Within r²SCAN+U, Ca3Cr2Ti3O12 (Ia-3d, no. 230) is found to have an avg. on-site spring constant k of Ca of 124 N/m, an avg. on-site spring constant k of Cr of 335 N/m, an avg. on-site spring constant k of Ti of 562 N/m and an avg. on-site spring constant k of O of 218 N/m.
Within r²SCAN, Ca3SnH2 (Cmcm, no. 63) is found to have an E_above_hull of 0.0 meV atom⁻¹, a cohesive energy of 3.11 eV per atom, a ρ_calc of 3.04 g/cm³ and a DFT+SOC formation energy of -0.749 eV per atom.
Within HSE06+SOC, electron carriers in Ag3TaTe4 (P-43m, no. 215) is found to have a max. power factor/τ (T = 300 K) of 14 ×10¹⁰ W/(m K² s), a max. power factor/τ (T = 600 K) of 24 ×10¹⁰ W/(m K² s) and a max. power factor/τ (T = 900 K) of 28 ×10¹⁰ W/(m K² s).
RbZn(HSeO3)2Cl (P2/c, no. 13) was studied in r²SCAN, where its maximum phonon wavenumber equals 3157 cm^-1, its highest LO phonon frequency at Γ equals 3155 cm^-1, its ⟨ω_ph⟩ equals 513 cm^-1, its Debye characteristic temperature from the first moment of the phonon spectrum equals 984 K, its width of the widest forbidden frequency range between phonon bands equals 1817 cm^-1 and its zero-point energy equals 95.3 meV atom⁻¹.